Within GGA-PBE, a (001)-oriented ordered Hf$_{0.5}$Zr$_{0.5}$O$_2$ surface in P2$_1$, #4 (10.6 Å thick film) is found to have an E$_{surf}$ of 1.98 J m-2.